1. an adlayer of acac on Al/Cu-terminated θ-CuAl2(101), 1.88 nm² cell, acac: acetylacetonate: rev-vdW-DF2 (remark: the surface itself rearranges; at best metastable in rev-vdW-DF2) work function (3.7 per nm²) 2.52 eV, mean Bader charge per adsorbate (3.7 per nm²) -1.11 e